Simulation summary

electron-impact dissociative attachment of SiFBr₂I gas forming SiFBrI and Br⁻
functional: PBE0-D3(BJ)//ωB97X-D3(BJ)
remark: not checked against measurements
thermodynamic threshold energy at 0 K: 0.52 eV